Simulation summary

The (010) facet of monoclinic Ga3In2N3As2 [#8] (7.2 Å film) was studied in r²SCAN+D3(BJ)-ATM, where its surface energy equals 0.79 J/m2.